Computed values

GaAs (space group F-43m) doped with Ca to 1.4×10²¹ cm⁻³ (6.25% substitution of Ga), neutral dopants in a periodic supercell, lattice constants fixed at the undoped r2SCAN values, -43m site symmetry | DFT (r2SCAN) (remark: not checked against measurements) | average Ca nearest-neighbor distance: 2.734 Å | magnitude of the Ca off-centring from the lattice site: 0.00 Å | average distance from the original host atom to its nearest neighbors before substitution: 2.454 Å